Computed values

Calculations on the (10-2) surface of Ba3CdSi2 in P21/c with the study of adsorption in HSE06+D4 (starting from r²SCAN's structures) yield a HSE06-D4 E_ad of O of -1.59 eV, a HSE06-D4 E_ad of S of -2.45 eV and a HSE06-D4 adsorption energy of O relative to that of S of 0.87 eV.
With the study of adsorption in HSE06+D4 (starting from r²SCAN's structures), we obtain for the (001) surface plane of monoclinic Zn2Mo6Ta6Mg4C9 in C2/m, monoclinic a HSE06-D4 E_ad of O of -1.05 eV.
Calculations on the (201) surface plane of monoclinic Ga6La in C2/m, monoclinic with the study of adsorption in HSE06+D4 (starting from r²SCAN's structures) yield a HSE06-D4 E_ad of O of -0.73 eV.
Calculations on the (230) surface plane of orthorhombic ZnCd3Te2Se2 in Pmn21, orthorhombic with the study of adsorption in HSE06+D4 (starting from r²SCAN+rVV10's structures) yield a HSE06-D4 E_ad of O of 1.99 eV, a HSE06-D4 E_ad of S of 0.63 eV and a HSE06-D4 adsorption energy of O relative to that of S of 1.36 eV.
Calculations on the (001) surface plane of tetragonal Zn2Ru3Ta2 in I4/mmm, tetragonal with the study of adsorption in HSE06+D4 (starting from r²SCAN's structures) yield a HSE06-D4 E_ad of O of 0.84 eV.
With the study of adsorption in HSE06+D4 (starting from r²SCAN's structures), we obtain for the (010) surface plane of orthorhombic AlAg4Pd5 in Cmmm, orthorhombic a HSE06-D4 E_ad of O of 2.47 eV.